DFT results

Q: What does r²SCAN+rVV10 give for amorphous Si65N18O9C8 at 2.671 g/cm³ (remark: a learned potential made the glass; this method failed its lab check; its conductivities tend to be low)?
A: The κ_AF at 100 K is 0.429 W m-1 K-1, the κ_AF at 150 K is 0.614 W m-1 K-1, the κ_AF at 200 K is 0.731 W m-1 K-1, the κ_AF at 250 K is 0.805 W m-1 K-1, the κ_AF at 400 K is 0.912 W m-1 K-1 and the κ_AF at 500 K is 0.943 W m-1 K-1.